| formula | space group | method | remark | net spin moment [μB per atom] |
|---|---|---|---|---|
| TaNiLaSrO6 | Cm, No. 8 | r²SCAN+U | - | 0.04 |
| Bi7CuNi8Y8 | F-43m, No. 216 | r2SCAN meta-GGA | - | 0.00 |
| TiTaSb | I4/mmm | r2SCAN meta-GGA | the magnetic order is undecided | 0.04 |
| Ga2Sr2O5 | Pbca, No. 61 | r²SCAN+rVV10 | - | 0.00 |